| Crystal | Symmetry | Case | Functional | Remark | Result | measured |
|---|---|---|---|---|---|---|
| ScInTe3 | Cmc21 | uniaxially strained by -1.5% along [100] | HSE06+D3 | - | a-axis lattice constant 4.226 Å; b 22.15 Å; cell length c 7.074 Å; mass density 5.443 g/cm^3; mean nearest-neighbour (NN) spacing 2.797 Å; minimum first-shell coordination distance d_min of Te 2.734 Å | - |
| Ni2AgSn | Amm2 | - | GGA-PBEsol | - | 589 nm reflectivity 49.21 %; refractive index n (λ = 589 nm) 2.345; 589 nm extinction coefficient 2.698; refractive index n (λ = 193 nm) 1.484; 193 nm extinction coefficient 2.049 | - |
| Ge5C | Fmmm | - | PET-OMAD-S (machine-learned potential) | - | formation energy from the elements 0.55 eV per atom | - |
| Ca2LaLuCu2Se6 | Pm | - | MVS | - | CBM effective mass 0.52 m₀ | - |
| MgMnO3 | Cmcm | - | HSE | not the ground state; doubtful: it includes the strain energy of another functional's geometry | formation energy from the elements -1.97 eV per atom | - |
| V4N | Pm-3m | ε_biax = +1% in the (110) plane, all other strains zero | DFT-LDA | - | calculated bandgap 0.00 eV | - |
| Ti2TaFe | I4/mmm | - | r²SCAN | doubtful: it includes the strain energy of another functional's geometry | formation energy from the elements -0.02 eV per atom | - |
| In3GaTe4 | - | freestanding sheet, uniaxial ε = -0.75% along the shortest lattice translation | GGA-PBEsol | - | mh* (harmonic average over directions) 0.263 m₀; E_strained − E_unstrained 0.337 meV atom⁻¹; σ2D (uniaxial, tensile positive) -0.349 N/m | - |
| FePtNi4 | C2/m | - | r²SCAN | - | density of states N(E) averaged over approximately EF ± 0.2 eV 0.638 states/eV per atom; electron spin polarization in an energy window around EF -55.64 %; maximum local spin moment 3.148 Bohr magnetons | - |
| Mo3Se4Te2 | P-6m2 | - | rev-vdW-DF2 | - | formation energy from the elements -0.51 eV per atom | - |
| Al2Si4Se11 | P-1 | - | SevenNet-l3i5+D3(BJ) (machine-learned potential) | without LO-TO splitting | highest phonon wavenumber at q = 0 (without LO–TO splitting) 468 cm-1 | - |
| MgGaF5 | C2/c | (100) in-plane biaxial strain of -2.4% | GGA-PBEsol | - | CBM effective mass 0.56 m₀ | - |
| WPtCu | I4mm | - | OFR2 | - | density of states N(E) averaged over approximately EF ± 0.2 eV 0.469 states/eV per atom; average electron speed at the Fermi level 4.643 10⁵ m/s | - |
| C8H8N2O2 | C2/c | at 1.5 gigapascals | rVV10 | without LO-TO splitting | highest phonon wavenumber at q = 0 (without LO–TO splitting) 3141 cm-1 | - |
| Ba2PtF6 | I4/mmm | - | r²SCAN | doubtful: a missing or small moment may come from starting with too little spin, or none | formation energy from the elements -3.08 eV per atom | - |
| TiNi2Al | P4/mmm | - | HSEsol | - | average volume per atom 12.4 Å3/atom | - |
| Na2LiCoH6 | P-3m1 | - | MN15-L | - | calculated min. direct gap 2.066 eV | - |
| Ir5Sn2 | P4/mmm | - | GGA-PBEsol | - | lowest optical phonon frequency at Γ (imaginary shown as negative) 54.78 cm-1 | - |
| PdSnSe4 | C2/m | initial symmetry P-1 | PBE0 | doubtful: it includes the strain energy of another functional's geometry | E − E(C2/m) 0.02 meV atom⁻¹ | - |
| mu-Nb6Co7 | R-3m | at 15 GPa | PET-OMat-S (machine-learned potential) | - | average volume per atom 12.9 Å3/atom | - |
| YF3 | P63/mmc | - | HSE | - | CBM effective mass 2.36 m₀ | - |
| MgFePd6 | Fmm2 | - | PET-OMat-S (machine-learned potential) | - | average volume per atom 15.2 Å3/atom | - |
| Cu7Sn3 | C2/m | uniaxially strained by +3% along [001] | PET-OMat-S (machine-learned potential) | - | E_strained − E_unstrained 1.103 meV atom⁻¹; uniaxial stress (tension positive) 0.659 GPa | - |
| Cr5Mn | Cmmm | - | MEAM (force field) | without LO-TO splitting | highest phonon wavenumber at q = 0 (without LO–TO splitting) 266 cm-1 | - |
| Gd4BiSbC4 | P4/mmm | - | r²SCAN | - | density of states N(E) averaged over approximately EF ± 0.2 eV 0.318 states/eV per atom; electron spin polarization in an energy window around EF -3.26 %; maximum local spin moment 6.941 Bohr magnetons | - |
| γ-Si3N4 | Fd-3m | +1.6% uniaxial strain along [110], other dimensions held | GGA-PBEsol | - | CBM effective mass 0.38 m₀ | Si3N4 (amorphous): electron mass 0.5 m_e (film, approximate value) |
| C5H7N11O6 | P-1 | - | r²SCAN+D3(BJ) | without LO-TO splitting | highest phonon wavenumber at q = 0 (without LO–TO splitting) 3550 cm-1 | - |
| NaAgMnTe2 | Cm | at 1.5 gigapascals | OFR2 | - | net magnetization 0.00 μ_B/atom | - |
| MgSn3O4 | I4mm | +1.2% shear strain between [110] and [001] | r²SCAN+D3(BJ) | - | mh* (harmonic average over directions) 0.931 m₀; E_strained − E_unstrained 0.164 meV atom⁻¹; σ_shear 0.204 GPa | - |
| Ti5Pd2 | I4/mmm | - | EAM (force field) | doubtful: it relaxed to a cell whose proportions differ from the given one's by over 8% | average volume per atom 17.2 Å3/atom | - |
| C2N2S | Cmce | - | r²SCAN+D4 | - | CBM effective mass 1.45 m₀ | - |
| Sb2STe2 | P2/m | - | PET-MAD-S 1.6+D3(BJ) (machine-learned potential) | - | average volume per atom 30.0 Å3/atom | - |